Computed values

We ran LAK ΔSCF on r²SCAN geometries on a Ga atom (neighbours O at 1.91, 1.93, 2.05, 2.07 and 2.13 Å; H at 1.62 Å; nearest metal In at 2.97 Å; 1.62 Å from the defect) at an O vacancy holding one H (charge -1; as H on metal; the missing O was bonded to 3 In and 1 Ga; nearest metals In at 1.6 Å, In at 1.8 Å, In at 2.2 Å, Zn at 3.5 Å and Ga at 3.6 Å) in non-crystalline InGaZnO4 (remark: not checked against measurements; a learned potential made the glass; metals trap two of the electrons, and in HSE06 such forms are almost never as stable as charge +1; without the cell's charged background, about 0.2 eV higher per unit of positive charge) and found that its core-level Ga 2p binding-energy shift (relative to its element's mean in the defect-free film) is -0.40 eV.